DFT results

Within DFT-LDA, Ta2SnS4Se2 (P3m1) (remark: doubtful: it includes the strain energy of another functional's geometry) is found to have a heat of formation of -0.8 eV/atom.

Mg4Rh2PtAu (R-3m) was studied in mBEEF (remark: doubtful: it includes the strain energy of another functional's geometry), where its heat of formation equals -0.8 eV/atom.

Cu3VSe2Te2 (R3m) was studied in SCAN+rVV10 (remark: doubtful: it includes the strain energy of another functional's geometry), where its heat of formation equals -0.4 eV/atom.

IrMgIn3 (Pm-3m) was studied in OFR2 (remark: doubtful: it includes the strain energy of another functional's geometry), where its heat of formation equals 0.0 eV/atom.

Within SevenNet-0 (machine-learned potential), ZrFe2B4 (Immm) is found to have a heat of formation of -0.6 eV/atom.

LaYGeN2O2 (P3m1) was studied in RPA@r²SCAN, where its heat of formation equals -1.9 eV/atom.

Ag8Al (I4/mmm) was studied in r²SCAN+SOC, where its heat of formation equals 0.0 eV/atom.

VMoF6 (R-3) was studied in DFT-LDA (remark: doubtful: it includes the strain energy of another functional's geometry), where its heat of formation equals -2.8 eV/atom.

Within AM05, LiAg2TaSe4 (P-42m) is found to have a heat of formation of -0.5 eV/atom.

Fe12Si5 (R32) was studied in LAK (remark: doubtful: it includes the strain energy of another functional's geometry), where its heat of formation equals 0.0 eV/atom.

Within HSE, Mg2PbSnTe4 (P2/m) is found to have a heat of formation of -0.6 eV/atom.

Within vdW-DF-cx, In5N2Sb3 (Imm2) (remark: doubtful: it includes the strain energy of another functional's geometry) is found to have a heat of formation of 0.0 eV/atom.

Within HSE, TaW6Ti (P4/mmm) is found to have a heat of formation of -0.1 eV/atom.

Within TM, VWO4 (Pmn2_1) (remark: doubtful: it includes the strain energy of another functional's geometry) is found to have a heat of formation of -2.0 eV/atom.

SrCd2Cl6 (C2/m) was studied in SevenNet-l3i5+D3(BJ) (machine-learned potential), where its heat of formation equals -1.6 eV/atom.

UCo2Ni2In (Imm2) was studied in HSE (remark: doubtful: it includes the strain energy of another functional's geometry), where its heat of formation equals 0.1 eV/atom.

LiNaBi2Te4 (P2/m) was studied in GGA-PBEsol, where its heat of formation equals -0.5 eV/atom.

Within MS-PBEl, TiCo2PdSi5 (P3m1) (remark: doubtful: it includes the strain energy of another functional's geometry) is found to have a heat of formation of -0.4 eV/atom.

Within vdW-DF-cx, TiSSe (C2) (C2 order) (remark: doubtful: it includes the strain energy of another functional's geometry) is found to have a heat of formation of -1.0 eV/atom.

Zn6S2Se3Te (Pm) was studied in rSCAN (remark: doubtful: it includes the strain energy of another functional's geometry), where its heat of formation equals -0.8 eV/atom.

Sn3Ge7Si2 (Cm) was studied in GGA-PBEsol, where its heat of formation equals 0.1 eV/atom.

Within MACE-MPA-0 (machine-learned potential), ScCu4Cd (F-43m) is found to have a heat of formation of -0.2 eV/atom.

PbO2 (lead(IV) oxide) (C2/m) was studied in TM (remark: doubtful: it includes the strain energy of another functional's geometry), where its heat of formation equals -0.9 eV/atom. In the lab, PbO2 (β, tetragonal, P42/mnm) shows a formation enthalpy of -276.6 kJ/mol (298 K).

CsRb3Rh2Sb4 (Amm2) was studied in MACE-MPA-0 (machine-learned potential), where its heat of formation equals -0.3 eV/atom.

Within r²SCAN, CoFe6 (R-3m) (remark: doubtful: it includes the strain energy of another functional's geometry) is found to have a heat of formation of 0.7 eV/atom.

Within TM, RuPt6Ag3 (P3m1) (remark: doubtful: it includes the strain energy of another functional's geometry) is found to have a heat of formation of 0.0 eV/atom.

Pd5Al3 (Cmmm) was studied in GGA-PBEsol, where its heat of formation equals -0.9 eV/atom.

Within HSE, Ir3PtPd3Al (C2/c) (remark: doubtful: it includes the strain energy of another functional's geometry) is found to have a heat of formation of -0.2 eV/atom.

Within r²SCAN, Cr3Ni (Cmmm) is found to have a heat of formation of 0.3 eV/atom.

TaNb2Ni2Al7 (Cm) was studied in MACE-MPA-0 (machine-learned potential), where its heat of formation equals -0.3 eV/atom.

Nb2Rh2GaBi (I-42d) was studied in MACE-MPA-0 (machine-learned potential), where its heat of formation equals -0.2 eV/atom.

Within r²SCAN, Hg2SiSe4 (I-42m) is found to have a heat of formation of -0.4 eV/atom.